{"formula": "Si(110) surface with all other sites capped by H", "case": "band of the antisymmetric deformation of GeH3 bonded to Ge (4 modes per cell) at the reacting site after the step Ge2H6(g) → GeH3* + GeH3* (at two bonded surface atoms (bare Ge and bare Ge)), 1.3 nm² surface cell", "xc": "r2SCAN+rVV10", "remark": "not checked against measurements; the product may have lower forms", "infrared band strength per cell for out-of-plane polarisation [km/mol]": 3.7}
{"formula": "clean low-quartz SiO2(0001) terminated by siloxane bridges", "case": "band of the antisymmetric deformation of CH3 bonded to N (4 modes per cell) at the reacting site after the step SiMe3(NMe2) → SiMe3* + NMe2*, 1.4 nm² surface cell", "xc": "rev-vdW-DF2", "remark": "not checked against measurements; the product may have lower forms", "infrared band strength per cell for out-of-plane polarisation [km/mol]": 9.7}
{"formula": "(0001) surface of β-Si3N4 bearing 6.0 NH2 and 6.0 NH per square nanometer", "case": "band of the antisymmetric N-H stretch of hydrogen-bonded NH2 bonded to Si (one mode per cell) at the reacting site after the step N-H* + Ru(EtCp)(dmpd) → N-Ru(EtCp)* + Hdmpd (dmpd = 2,4-dimethylpentadienyl), 1.5 nm² surface cell", "xc": "r2SCAN+rVV10", "remark": "not checked against measurements; the product may have lower forms", "infrared band strength per cell for out-of-plane polarisation [km/mol]": 16}